zinc blende GaAs, W(i) defect, charge +2, spin 1, about C3v symmetry, nucleus: As with 4 Ga at 2.46 to 2.55 Å and 1 W at 2.85 Å, 2.85 Å from the atom with the most spin, mean of 3 alike; DD-PBE0 on HSE06 geometries; quadrupole coupling eQVzz/h of ⁷⁵As: 59.8 MHz; net spin on the atom (in its Voronoi cell): 0.027 electrons